DFT results

r2SCAN gives Co2Ni [I41/amd] a product of resistivity and electron mean free path along the least favourable axis of 9.48 ×10⁻¹⁶ Ω m² and a charge-current spin polarization P_j of 65 %.

r2SCAN predicts that ordered CaCu2Sn1.5Ge0.5 [P-4m2] has a product of resistivity and electron mean free path along the least favourable axis of 17.3 ×10⁻¹⁶ Ω m².

r2SCAN gives TiP-type zirconium monoarsenide [P63/mmc] a product of resistivity and electron mean free path along the least favourable axis of 38.5 ×10⁻¹⁶ Ω m².

r2SCAN gives BaCu8As4 [I4/m] a product of resistivity and electron mean free path along the least favourable axis of 41.3 ×10⁻¹⁶ Ω m².

r2SCAN predicts that Ba3Ga2Si2 [Immm] has a product of resistivity and electron mean free path along the least favourable axis of 324 ×10⁻¹⁶ Ω m².

r2SCAN gives IrPdGe2 [P21/m] a product of resistivity and electron mean free path along the least favourable axis of 43.4 ×10⁻¹⁶ Ω m².

r2SCAN gives SrZn2GeSi [I4mm] a product of resistivity and electron mean free path along the least favourable axis of 41.5 ×10⁻¹⁶ Ω m².

r2SCAN gives Pd2PtSb [P4/mmm] a product of resistivity and electron mean free path along the least favourable axis of 15.1 ×10⁻¹⁶ Ω m².